Computed values

| formula | space group | case | functional | result |
|---|---|---|---|---|
| Ir6Rh6TiAl3 | Fmm2 | - | vdW-DF3-opt1 | DOS within ~0.4 eV of E_F 0.890 states/eV per atom |
| ZrSeTe | P21/m | 2D sheet, 2-layer-thick film | r²SCAN+D3(BJ) | ⟨d_NN⟩ 2.752 Å; distance between the outermost atomic planes 10.22 Å; average spacing between neighboring layers 6.617 Å |
| Rb3HCl2 | P-3m1 | - | mBEEF | calculated smallest valence-to-conduction band gap at the same k-point 4.455 eV |
| MnCo2 | Cmcm | - | PET-OMat-S (machine-learned potential) | incompressibility 61 GPa |